DFT results

## Bi12TiO20 in I23
DFT (r2SCAN) results
theoretical smallest direct gap: 3.26 eV

## CaMgC$_2$O$_6$ in Pnnm
DFT (r2SCAN) results
net magnetic moment μ: 0.00 μB/atom

## Ga$_2$PtNa in P$\bar{3}$m1
r2SCAN+rVV10 results
G: 31 GPa
elastic modulus: 78 GPa

## NiBeZn in I4mm, (001) surface, no spin
DFT (r2SCAN) results
specific surface energy: 1.30 J/m^2

## Sc$_2$Co$_2$Mg$_3$O$_8$ in C2/m, ion: Cu, by: interstitial, directions: 1
HSE06 (on a learned potential's structures, which DFT didn't relax again where its forces were small, with any size correction from that potential's own relaxations, and in HSE06's lattice) results
remark: here with no correction for the supercell's size
E$_m$ (Cu_i, lowest-barrier path, HSE06): 5.36 eV

## IrEu$_3$C$_4$ in C2/m, (311) surface plane
r2SCAN+rVV10 results
E$_{vac}$ − E$_F$: 2.72 eV

## Cs2RbSc9Hf6N18 in P-31m
DFT (r2SCAN) results
ΔH$_f$: -1.83 eV atom⁻¹

## Dy$_8$Si$_8$O$_{27}$ in P2/m
DFT (r2SCAN) results
volume: 13.2 Å3/atom

## CsSnP in P63mc
DFT (r2SCAN) results
volume: 33.8 Å3/atom

## TlAu$_2$Nb$_4$CN in R3m, (0001) surface plane
RPBE results
OH adsorption energy (RPBE): 0.63 eV

## Cu2S in P43212, (102) surface
DFT (r2SCAN) results
specific surface energy: 0.37 J/m^2

## Ag13CuIn7Ga7O28 in P3
r2SCANh results
ΔH$_f$: -1.29 eV atom⁻¹

## Nd$_2$La$_4$O$_9$ in P$\bar{3}$m1
DFT (r2SCAN) results
remark: 4f moments left out
net magnetic moment μ: 0.00 μB/atom

## Sn$_3$Be$_2$Se$_3$S$_3$Cl$_4$ in P2/m
DD-r2SCANH with spin-orbit coupling results
difference between the lowest direct and fundamental band gaps (E$_{dir}$ − E$_g$) in DD-r2SCANH: 0.36 eV

## AuCo$_{35}$Y$_{12}$B$_{24}$ in Cmmm
DFT (r2SCAN) results
G: 137 GPa
elastic modulus: 336 GPa

## Si$_7$C$_7$H$_9$ in Cm
DFT (r2SCAN) results
ΔH$_f$: -0.20 eV atom⁻¹

## GaInZnP$_4$H$_4$ in I$\bar{4}$
hybrid DFT (HSE06) results
theoretical band gap E$_g$: 2.80 eV

## V$_2$Ac$_3$N$_6$ in I4/mmm
DFT (r2SCAN) results
incompressibility: 146 GPa

## Co$_2$Mg$_7$O$_9$ in Cmmm
r2SCAN+U results
volume: 9.4 Å3/atom

## CuYBaSe$_3$ in P2$_1$/m, hydrogen in an interstitial position
r2SCAN, against HSE06's band edges results
donor ionisation energy (E$_C$ − E$_D$): 0.42 eV
deepest defect level measured from the nearest band edge: 0.42 eV
acceptor ionisation energy (E$_A$ − E$_V$): 1.09 eV

## Th$_5$LaK$_2$O$_{11}$N in P2$_1$/m
hybrid DFT (HSE06) results
net magnetic moment μ: 0.00 μB/atom

## Mg2Cd3SiO4(PO4)2 in I41/acd
r2SCAN+rVV10 results
net magnetic moment μ: 0.00 μB/atom

## NdMgNi4 in F-43m, (110) surface
DFT (r2SCAN) results
specific surface energy: 1.68 J/m^2

## MgHg10TcSe4S8 in P1, (011) surface
r2SCAN+rVV10 results
specific surface energy: 0.34 J/m^2

## Hg$_2$Pt$_3$Ni$_2$ in Cmmm
DFT (r2SCAN) results
remark: the magnetic order is undecided
net magnetic moment μ: 0.39 μB/atom

## ordered K$_{0.25}$Na$_{0.75}$GaTe$_2$ in Cc
r2SCAN+rVV10 results
ΔH$_f$: -0.72 eV atom⁻¹

## Fr2Si4O9 in P63/m
DD-r2SCANH with spin-orbit coupling results
theoretical band gap E$_g$: 8.37 eV

## CaSn(BO3)2 in R-3
r2SCAN+rVV10 results
net magnetic moment μ: 0.00 μB/atom

## IrRb$_8$Si$_{45}$ in P$\bar{4}$m2
DFT (r2SCAN) results
ΔH$_f$: -0.04 eV atom⁻¹

## CuAu-ordered InGaP2 in P-4m2
hybrid DFT (HSE06) results
theoretical band gap E$_g$: 1.82 eV
lab value: Ga0.5In0.5P (alloy, F-43m): band gap 1.9 eV (298 K, direct, random alloy (disordered Ga/In))

## Ta in Pnma
DFT (r2SCAN) results
ΔH$_f$: 0.04 eV atom⁻¹

## CaLi$_2$K$_4$SiAs$_4$ in I$\bar{4}$2m
DFT (r2SCAN) results
net magnetic moment μ: 0.00 μB/atom